fluorinated m-HfO2(001) with 7.6 bridging F/nm², Hf atom (bonded to 4 N, and to O and F of the surface) of intact adsorbed Hf(NMe2)4, at a coverage of 0.95/nm² by r2SCAN ΔSCF on r2SCAN+rVV10 geometries (remark: not checked against measurements; one of several forms of this termination; the surface is metastable, as it has a lower form; less sure for a transition metal in a compound) → Hf 4f7/2 chemical shift ΔEB relative to Hf with 4 N nearest neighbours in Hf(NMe2)4 vapour 1.39 eV, initial-state part of the Hf 4f7/2 binding-energy shift relative to Hf bonded to 4 N in gaseous Hf(NMe2)4 2.27 eV, final-state term of the Hf 4f7/2 CLS (total minus initial-state part) relative to Hf bonded to 4 N in gaseous TDMAH -0.88 eV